Simulation summary

Q: What does transition-state theory on optB88-vdW//r2SCAN+rVV10 give for the reaction MoCp2H2 → C10H11Mo* + H* (by C-H scission; MoCp2H2 = bis(cyclopentadienyl)dihydridomolybdenum) at a full inhibitor layer of butanethiol (bound by BuSH → C4H9S* + ½ H2; 6.1 per nm²), less one molecule per cell, on clean tungsten (110) surface (1.48 nm² cell, gas at 10 Pa) (remark: not checked against measurements; an unconfirmed saddle; the inhibitors move aside, over an unknown barrier; the reference layer relaxed to a lower form; with estimated vibrations)?
A: The Arrhenius activation energy of the reaction from the adsorbed state (250 °C) is 1.17 eV, the log10 of the rate constant of the reaction from the adsorbed state in s⁻¹ (250 °C) is 1.0, the log10 of the reverse rate constant in s⁻¹ (250 °C) is 8.3 and the log10 of the reaction probability per collision (250 °C) is -10.2.

Q: What does RPBE//r2SCAN+rVV10 give for the reaction Ru(tmm)(CO)3 → C7H5O3Ru* + H* (by C-H scission; Ru(tmm)(CO)3 = tricarbonyl(trimethylenemethane)ruthenium) on clean copper (110) surface (1.08 nm² cell) (remark: r2SCAN+rVV10 missed its lab check on barriers; a higher saddle may lie on the way)?
A: The transition-state energy (relative to the separated reactants) is 1.11 eV.

Q: What does ωB97M-V//r2SCAN+rVV10 give for the reaction O-H* + MoO2Cl2 → O-MoO2Cl* + HCl at a full inhibitor layer of aniline (bound by aniline + NH2* → C6H6N* + NH3; 3.8 per nm²), less one molecule per cell, on aminated monoclinic HfO2(001), with 3.8 bridging NH2 and 3.8 bridging OH per nm² (1.06 nm² cell) (remark: not checked against measurements; from a constrained structure, not a true saddle; the slab has a lower form; the true top may be higher)?
A: The transition-state energy (relative to the separated reactants) is -0.25 eV and the activation barrier (from the adsorbed state) is 1.49 eV.

Task: estimate the transition-state theory on r2SCAN+rVV10 result for Mo(CO)6 adsorbed on a full inhibitor layer of N,N-dimethylaniline (bound by PhNMe2 → C8H10N* + ½ H2; 2.2 per nm²), less one molecule per cell, on pristine TiN(100) (1.78 nm² cell) (remark: not checked against measurements; its electronic state is in doubt; with estimated vibrations).
Answer: Arrhenius activation energy of molecular desorption (250 °C) 1.70 eV, log10 of the prefactor of molecular desorption in s⁻¹ (250 °C) 18.9, log10 of the rate constant of molecular desorption in s⁻¹ (150 °C) -1.3, log10 of the rate constant of molecular desorption in s⁻¹ (250 °C) 2.5 and log10 of the rate constant of molecular desorption in s⁻¹ (350 °C) 5.2

Task: estimate the transition-state theory on rev-vdW-DF2//r2SCAN+rVV10 result for the reaction O-H* + RuCp2 → O-Ru(C5H5)* + CpH (RuCp2 = bis(cyclopentadienyl)ruthenium) on α-cristobalite SiO2(101) with 4.9 Q³ silanols per nm² (1.63 nm² cell, gas at 10 Pa) (remark: this method missed its lab check on sticking probabilities; the product can fall back, so it assumes a further step that takes 1 s).
Answer: log10 of the net rate per site in s⁻¹, ignoring competing reactions (150 °C) -19.3, log10 of the net rate per site in s⁻¹, ignoring competing reactions (250 °C) -15.3, log10 of the net rate per site in s⁻¹, ignoring competing reactions (350 °C) -12.0 and log10 of the net rate per site in s⁻¹, ignoring competing reactions (450 °C) -9.7

Task: estimate the rev-vdW-DF2//r2SCAN+rVV10 result for tris(acetylacetonato)rhodium adsorbed on a full inhibitor layer of aniline (bound by aniline → C6H6N* + ½ H2; 1.9 per nm²), less one molecule per cell, on clean ruthenium (0001) surface (1.57 nm² cell) (remark: not checked against measurements).
Answer: molecular adsorption energy (negative if bound) -1.26 eV